Computed values

Ti2Cr (space group Cmcm, orthorhombic), -2.4% uniaxial strain along [010] / r2SCAN meta-GGA / lowest zone-centre optic mode frequency (negative when imaginary) 106.5 cm-1